When an O-for-N substitution adjacent to an O-for-N substitution in beta-Si$_3$N$_4$ (P6$_3$/m) is calculated with HSE06 (remark: the host may rearrange around O_N–O_N(-2)), the total magnetization for charge state q = -2 is 0 μB.